First-principles data

We ran r2SCAN on an O atom (bonded to 1 In, 1 Ga and 1 Zn; to 2 In, 1 Ga and 1 Zn without the defect; 2.19 Å from the defect) at an O vacancy holding one H (charge +1; as H on metal; the missing O was bonded to 2 In and 1 Ga; nearest metals In at 2.1 Å, In at 2.2 Å, Ga at 2.9 Å, Zn at 3.8 Å and Zn at 4.1 Å) in amorphous InGaZnO4 of low density (5.53 g/cm³) (remark: not checked against measurements; a learned potential made the glass; without the cell's charged background, about 0.2 eV higher per unit of positive charge; with the core hole its sign may differ) and found that its O 1s binding energy shift without final-state effects, relative to the O average in the defect-free film is -0.06 eV and its initial-state ΔBE(O 1s) vs. the same atom without the defect is -0.03 eV.